crystal & space group & theory & remark & theoretical E$_g$^dir [eV] \\
\hline
Ba$_2$H$_2$S & P$\bar{3}$m1 & r²SCANh & - & 3.396 \\
B$_2$NP & R3m & GGA-PBEsol & doubtful: the gap is so narrow that the bands may be crossed or inverted & 1.324 \\